formula  space group  theory  result
Na3Ag2Cl6  R-3m  r²SCAN+rVV10  saturation magnetization 0.048 T; spin polarization P at the Fermi energy -93 %
BeS  P-3m1  r²SCAN+rVV10  Pugh ratio (K/G) 1.75; longitudinal wave velocity 5.87 km/s; transverse speed of sound 3.34 km/s; average speed of sound 3.71 km/s; Debye temperature TD 441 K; minimum lattice thermal conductivity 1.1 W/mK
LiGdCu2As2  P-3m1  r2SCAN meta-GGA  saturation magnetization 0.82 T; spin polarization P at the Fermi energy 81 %
LaIn3Se6  P21/m  r²SCAN+rVV10  bulk elastic modulus 60 GPa